crystal	symmetry	theory	remark	result
Mg3Pd4Al7	C2/m, no. 12	r²SCAN	-	states at the Fermi level per eV per atom of its element (Pd 4d) 0.16; states at the Fermi level per eV per atom of its element (Al 3p) 0.37
Sc4SnGe2	I-42d, no. 122	r²SCAN	-	resistivity times mean free path along worst axis 213 ×10⁻¹⁶ Ω m²
Sc2Mg2Ag2AuZn	P-4m2, no. 115	r²SCAN	-	absorption of a small sphere in water (400 to 700 nm) 28 μm²/μm³; absorption of a small sphere in water (700 to 1350 nm) 5.2 μm²/μm³
PuIr2Si2	P4/nmm, no. 129	r²SCAN	metallic, and in good metals electrons carry most of the heat	bulk over shear modulus 2.66; longitudinal sound speed 4.57 km/s; transverse sound speed 2.29 km/s; mean sound speed 2.56 km/s; Debye temperature 298 K; minimum lattice thermal conductivity 0.77 W/(m K)
Ag6GaAl	R-3, no. 148	r²SCAN	-	absorption of a small sphere in water (400 to 700 nm) 17 μm²/μm³; absorption of a small sphere in water (700 to 1350 nm) 2.9 μm²/μm³
Gd3N2S	P-3m1, no. 164	r²SCAN	-	mean Bader charge (Gd) 1.73 e; mean Bader charge (N) -1.90 e; mean Bader charge (S) -1.41 e
titanium monofluoride	P3m1, no. 156	r2SCAN+U+rVV10	-	mean Bader charge (Ti) 0.80 e; mean Bader charge (F) -0.80 e
K3VO4·7H2O	P2_1, no. 4	r²SCAN	-	energy of formation -1.43 eV per atom